First-principles data

L21 GeMnRh₂
functional: r2SCAN+rVV10
magnetic moment per atom: 1.25 μB/atom
measured: saturation moment per atom = 1.07 μB (L21, spontaneous magnetisation at 4.2 or 5 K)

rhombohedral La₄O₅ (R3̄m, No. 166)
functional: DFT-r2SCAN
magnetic moment per atom: 0.00 μB/atom

orthorhombic scandium monosilicide (Amm2, No. 38)
functional: DFT-r2SCAN
magnetic moment per atom: 0.00 μB/atom

monoclinic BiCuO₄Ti (P2₁, No. 4)
functional: r2SCAN+rVV10
magnetic moment per atom: 0.00 μB/atom

monoclinic CuIrO₃ (P2/m, No. 10)
functional: DFT-r2SCAN
magnetic moment per atom: 0.00 μB/atom

hexagonal Al₃Ca₂Mg₇P₉ (P6₃, No. 173)
functional: DFT-r2SCAN
magnetic moment per atom: 0.00 μB/atom

rhombohedral Ba₄CuO₄ (R3̄m, No. 166)
functional: DFT-r2SCAN
magnetic moment per atom: 0.00 μB/atom

Mg3B2N4 (I-4)
functional: DFT-r2SCAN
magnetic moment per atom: 0.00 μB/atom